Calculated properties

Calculations on the point defect Co$_{\mathrm{W}}$ in WN (Pm$\bar{3}$m, no. 221) with r2SCAN (remark: not checked against measurements) yield a solution energy (against bulk Co and bulk W) of 2.05 eV.
Calculations on one Mn atom on suspended single-layer 1H-MoSe$_{2}$ with a vacancy cluster of one Mo plus three nearest-neighbour Se atoms, cut from the top face (at the first-order saddle point of the penetration path) with r²SCAN+rVV10 (remark: the top is a crossing of two electronic states) yield a height above the sheet's mid-plane of -0.47 Å, a Bader charge of Mn of 0.79 e, a shortest Mn-Se distance of 2.37 Å, a shortest Mn-Mo distance of 2.87 Å and a deformation energy of the sheet of 1.11 eV.
Calculations on the N$_{\mathrm{O}}$–N$_{\mathrm{O}}$ pair in sapphire (Al$_{2}$O$_{3}$) (charge +2, spin 1, about C1 symmetry, nucleus: Al with 4 O at 1.74 to 2.08 Å and 2 N at 1.94 to 2.08 Å, 1.94 Å from the atom with the most spin) with r²SCAN on HSE06 geometries yield a quadrupole coupling eQVzz/h of ²⁷Al of 6.66 MHz and a net spin on the atom (in its Voronoi cell) of 0.040 electrons.
With PBE0-D3(BJ)//ωB97X-D3(BJ), we obtain for gas-phase ion-pair production with cation rearrangement (e⁻ + (CF$_{3}$CO)$_{2}$O → CF$_{3}$C(O)OC(O)CF$_{2}$⁺ + F⁻ + e⁻) (parent molecule: trifluoroacetic anhydride) (remark: not checked against measurements) a thermochemical threshold energy at 0 K of 9.58 eV.
Calculations on the reaction Si2H6(g) → Si2H5* + H* (dissociative adsorption; Si2H5 goes to the C atom and H to the Si atom) at the two atoms of one dimer (bare Si and bare C) on clean silicon (001) surface with a 2×1 reconstruction (periodic surface cell, 2.36 nm²) with RPBE//r²SCAN+rVV10 (remark: r2SCAN+rVV10 missed its lab check on barriers) yield an activation barrier (from the adsorbed state) of 0.16 eV, a transition-state energy (relative to the separated reactants) of 0.38 eV, a reverse barrier of 1.78 eV and an overall barrier (largest rise from any state to a later one) of 0.38 eV.
With r2SCAN, we obtain for wurtzite-type AlN with lithium substituted on 4.17% and silicon on 8.33% of the cation sites (relaxed lattice parameters and positions (zero stress), one Al$_{42}$Si$_{4}$Li$_{2}$N$_{48}$ SQS, no configurational averaging) (remark: the same calculation in r2SCAN+rVV10 missed its lab check) an optical permittivity perpendicular to c of 4.19 and an optical permittivity along c of 4.38.
With r2SCAN, we obtain for polar orthorhombic (Pca21) Hf0.5Zr0.5O2 ((011) film at -1% biaxial strain, one quasi-random Hf16Zr16O64 cell, single domain, axis 1 the long one and 3 along the polarization as counted from fluorite) (remark: not checked against measurements) an elastic constant C11 of 411 GPa, an elastic constant C22 of 420 GPa, an elastic constant C33 of 405 GPa, an elastic constant C23 of 139 GPa, an elastic constant C13 of 124 GPa and an elastic constant C12 of 162 GPa.
Calculations on the aqueous [Zn(C$_{2}$H$_{4}$NO$_{2}$)(OH)(H$_{2}$O)$_{3}$] complex (octahedral, singlet, ligand bound by 1 amine N and 1 carboxyl O; ligand, in any protonation state: glycinate) with B3LYP-D4/C-PCM with no outer waters yield a highest harmonic wavenumber of 3838 cm-1.
Calculations on gaseous Fe(iPr-amd) (name: (N,N'-diisopropylacetamidinato)iron) with B2GP-PLYP-D3(BJ)//ωB97X-D3(BJ) (remark: not checked against measurements; a ground state's spin is unsure; an electronic state is unsure) yield a vertical electron affinity of 0.00 eV.
With HSE06, we obtain for NiAs-type IrSn (P63/mmc) (remark: not checked against measurements) a Fermi surface area summed over both spins of 26.9 Å⁻², a mean Fermi velocity of 10.9 ×10⁵ m/s and a density of states at the Fermi level of 0.313 states/(eV atom).
Calculations on an isolated neutral P–Bi atom pair (lowest-energy electronic solution found, head-on encounter, energy as E$_{CM}$) with scalar-relativistic ωB97M-V (remark: not checked against measurements; lacks spin-orbit coupling, which matters here) yield a distance of closest approach (at 1 eV) of 1.821 Å, a distance of closest approach (at 3 eV) of 1.751 Å, a distance of closest approach (at 10 eV) of 1.604 Å, a distance of closest approach (at 30 eV) of 1.391 Å and a distance of closest approach (at 100 eV) of 1.103 Å.
With r²SCAN-D4//ωB97X-D3(BJ), we obtain for bond scission in a free Te(NH$_{2}$) molecule yielding Te and NH$_{2}$ (remark: not checked against measurements) a bond dissociation energy at 0 K of 2.17 eV.
Calculations on ZrCo$_{6}$Ge$_{6}$ (P6/mmm, no. 191) (structure optimized with r2SCAN) with HSE06 + Boltzmann transport with a constant mean free path (remark: the same calculation in r2SCAN missed its lab check; so anisotropic that a polycrystal's value can lie far from the mean) yield an ordinary weak-field Hall coefficient at 295 K (negative if electron-like) (field along a) of 0.226 ×10⁻¹⁰ m³/C, an ordinary weak-field Hall coefficient at 295 K (negative if electron-like) (field along c) of 5.20 ×10⁻¹⁰ m³/C and an ordinary weak-field Hall coefficient at 295 K (negative if electron-like) (averaged over directions) of 1.88 ×10⁻¹⁰ m³/C.
Calculations on the point defect Pd$_{\mathrm{Al}}$ in NiAl (Pm$\bar{3}$m, no. 221) with r2SCAN yield a Bader charge of Pd of -0.84 e, a magnetic moment of Pd of 0.0 μB, a relaxation volume of 2.2 Å³, a shortest Pd-Ni distance of 2.60 Å and a shortest Pd-Al distance of 2.78 Å.
With r²SCAN+rVV10, we obtain for WCl$_{5}$/a-SiO$_{2}$ with 4.1 surface OH groups per nm² (non-dissociative adsorption, θ = 0.69 nm⁻²) (remark: one small patch, and a learned potential made the glass; the surface is metastable, as it has a lower form) a deformation energy of the surface of 0.26 eV, a deformation energy of the adsorbate of 0.58 eV, an interaction energy of the deformed adsorbate and surface of -1.98 eV, a nonlocal dispersion term of the adsorption energy of -0.34 eV, a zero-point energy change on adsorption of 0.02 eV and a highest harmonic wavenumber of the adsorbate of 399 cm-1.
Calculations on the transition state in the aqueous cleavage of the Si-Si bond of Si(SiH3)2(OH)-SiH3 (a cluster model of silicon) by H3PO4 (3 further explicit waters, etchant at 1 mol/L, direct path with no adduct; at this point: Si-O forms, Si-Si breaks and H transfer) with B3LYP-D4/C-PCM yield a Si-Si distance (bond to the leaving group) of 3.689 Å, a magnitude of the imaginary frequency of 44 cm-1, a Si-O distance (forming bond) of 1.698 Å and an angle between the forming bond and the bond to the leaving group of 163 degrees.
With r²SCAN with semicore states, we obtain for an O atom (bonded to 2 Ga and 1 Zn at 1.86 to 1.99 Å) in amorphous mixed oxide of indium, gallium and zinc in the atomic proportions 1:3:2 (no defects, quench #3) (remark: such values missed their lab check; a learned potential made the glass) a quadrupole coupling C_Q of ¹⁷O of 4.40 MHz.
With transition-state theory on rev-vdW-DF2//r²SCAN+rVV10, we obtain for the reaction HfCp(NMe2)3 → C11H22HfN3* + H* (by C-H scission; HfCp(NMe2)3 = (cyclopentadienyl)tris(dimethylamido)hafnium) at a full inhibitor layer of 1-hexyne (bound by BuCCH → C6H9* + ½ H2; 5.4 per nm²) on bare W(110) (1.48 nm² cell, gas at 10 Pa) (remark: not checked against measurements; from a constrained structure, not a true saddle; the final products' energy is unknown; with estimated vibrations) a log10 of the net rate per site in s⁻¹, ignoring competing reactions (150 °C) of -65.0, a log10 of the net rate per site in s⁻¹, ignoring competing reactions (250 °C) of -53.9 and a log10 of the net rate per site in s⁻¹, ignoring competing reactions (350 °C) of -46.4.
With PBEsol, we obtain for amorphous Ru20Si80 (melt-quenched) (remark: not fully relaxed; a learned potential made the glass) a density of states at the Fermi level of 0.27 states/(eV atom).
Calculations on a stack of HfO2 on GaN(0001) (GaN/HfO$_{2}$ interface no. 1, GaN (0001) Ga-face) with TASK (remark: one small model of the interface; the same calculation in HSE06 missed its lab check) yield a valence band offset (VBM of GaN less that of amorphous HfO2) of 0.92 eV and a conduction band offset (CBM of amorphous HfO2 less that of GaN) of 1.29 eV.
Calculations on an O atom (bonded to 1 In and 2 Ga; 2.18 Å from the defect) at interstitial H (charge +1; as a hydroxyl; nearest metals Ga at 2.4 Å, Ga at 2.4 Å, Zn at 2.4 Å, Ga at 2.7 Å and Zn at 2.9 Å) in amorphous mixed oxide of indium, gallium and zinc in the atomic proportions 1:2:1 with LAK on r²SCAN geometries (remark: such values missed their lab check; a learned potential made the glass) yield a quadrupole coupling C_Q of ¹⁷O of 4.20 MHz.
With binary-encounter-Bethe (BEB) theory on Hartree-Fock orbitals with an ωB97M-V threshold, we obtain for gaseous Ag(N2) (name: (dinitrogen)silver) (remark: not checked against measurements; Hartree-Fock's electronic state may differ from DFT's) a total electron-impact ionization cross section at 8 eV of 0.240 Å², a total electron-impact ionization cross section at 10 eV of 0.782 Å², a total electron-impact ionization cross section at 12 eV of 1.21 Å², a total electron-impact ionization cross section at 15 eV of 1.82 Å², a total electron-impact ionization cross section at 20 eV of 3.23 Å² and a total electron-impact ionization cross section at 30 eV of 5.45 Å².
Calculations on gaseous CuBr2⁺ (triplet, cation of: copper dibromide) with ωB97M-V//ωB97X-D3(BJ) (remark: the singlet is spin-contaminated, so the true gap is probably about twice this; a ground state's spin is unsure) yield an electronic energy of the singlet relative to the triplet of 0.03 eV.
With CCSD(T)//ωB97X-D3(BJ), we obtain for gaseous GaMe2(nPr) (name: dimethyl(propyl)gallium) a vertical ionization energy of 9.15 eV.
Calculations on a surface Si atom (bonded to 3 Co, and to C of the adsorbate; 0.2 Å above the adsorbate-free surface's top heavy atom) beside intact adsorbed CF on clean Si-Co-Si trilayer-terminated CoSi$_{2}$(111) (adsorbate coverage of 0.91 per nm²) with r²SCAN on r²SCAN+rVV10 geometries (remark: at best metastable, as a reacted form is lower; a bond of the surface opens) yield a Bader charge of Si (ground state) of 0.82 e and a Bader charge of Si (with the core hole, counting its charge) of -0.02 e.
Calculations on a free-standing 1.13 nm thick (110) film of MoSi$_{2}$ (I4/mmm, no. 139) (5 atomic planes, ordered array of 5.6 H adatoms per nm² on the upper surface, at 300 K, current flow in the [1$\bar{1}$$\bar{1}$] direction) with PBEsol on rescaled r²SCAN geometries (remark: not checked against measurements) yield a ballistic conductance per width (Fermi level shifted by -0.2 eV) of 6.99 G₀/nm, a ballistic conductance per width (Fermi level shifted by -0.1 eV) of 5.43 G₀/nm, a ballistic conductance per width (Fermi level shifted by +0.1 eV) of 5.27 G₀/nm and a ballistic conductance per width (Fermi level shifted by +0.2 eV) of 5.48 G₀/nm.
Calculations on N_O at the 180° domain wall parallel to (100) in the tetragonal phase of PbTiO$_{3}$ (a and b constrained to SrTiO$_{3}$ substrate values, total defect charge q = -1, defect at x, y, z = (0.5, 0, 0.5) in the non-polar parent phase cell, one per 65 Å² of wall area, no bowing or kinks during wall motion) with r²SCAN on r²SCAN+rVV10 geometries (remark: not checked against measurements; uncorrected for its images' field, which can attract the wall) yield a barrier for the wall to step through the defect (easier direction) of 0.328 eV, a barrier for the wall to step through the defect (harder direction) of 0.328 eV, a highest overall climb for the wall to pass the defect (easier direction) of 0.374 eV and a highest overall climb for the wall to pass the defect (harder direction) of 0.374 eV.
Calculations on the gas-phase dissociative electron attachment e⁻ + MoOCl(OMe) → MoOCl⁻ + OCH3 with B2GP-PLYP-D3(BJ)//ωB97X-D3(BJ) (remark: not checked against measurements; a ground state's spin is unsure) yield a thermochemical threshold energy at 0 K of 2.76 eV.
With r²SCAN+rVV10, we obtain for EtOH adsorbed on bare GaN(10-10) (non-dissociative adsorption, θ = 1.01 nm⁻²) (remark: not checked against measurements; at best metastable, as a reacted form is lower in r2SCAN+rVV10) an adsorption energy (negative if bound) of -1.77 eV.
With r²SCAN+rVV10//rev-vdW-DF2, we obtain for the (110) surface of ZrSi2 (Cmcm) (outer planes as cut: Si/Si/Zr/Zr at depths of 0.0/0.7/1.2/2.0 Å, axes: 3.7 × 14.8 × 3.7 Å) (remark: not checked against measurements) a surface energy of 2.5 J/m2.
Calculations on the homogeneous gas reaction CuCl + SiCl$_{2}$ → Cu(SiCl$_{3}$) (bond insertion) with ωB97X-D3(BJ) yield a Cu-Cl distance (reacting bond in the first reactant) of 2.08 Å, a Cu-Cl Mayer bond order (reacting bond in the first reactant) of 0.94 and a Hirshfeld charge on the Cu in the first reactant of 0.42 e.
With detailed balance with unit sticking on rev-vdW-DF2, we obtain for the NiF$_{2}$ adsorbate on a Ni/Si-terminated NiSi(010) slab (bulk axes b < a < c) (remark: this method missed its lab check on binding energies; some starts fell apart, so it may be short-lived) a log10 of the desorption rate constant in s⁻¹ (200 °C) of -17.5, a log10 of the desorption rate constant in s⁻¹ (300 °C) of -11.5 and a log10 of the desorption rate constant in s⁻¹ (400 °C) of -7.4.